First-principles data

We ran HSE06 on Mg$_{2}$C$_{3}$ (#12) and found that its onset of strong absorption (10 per μm) is 3.519 eV, its reflectance at 589 nm is 22.84 %, its refractive index at 589 nm is 2.831, its extinction coefficient at 589 nm is 0.000, its refractive index at 193 nm is 1.376 and its extinction coefficient at 193 nm is 1.452.
When ZnSiSbAs (#24) (superlattice with 1/1 periodicity) is calculated with r2SCAN, the volume is 24 Å³/atom.
When Ba$_{2}$FeRuO$_{6}$ (#225) is calculated with LDA (remark: doubtful: it includes the strain energy of another functional's geometry), the formation energy is -2.4 eV/atom.
We ran HSE06 on U$_{2}$CuNiP$_{4}$ (#115) (superlattice with 1/1 periodicity) (remark: doubtful: it includes the strain energy of another functional's geometry) and found that its formation energy is -1.0 eV/atom.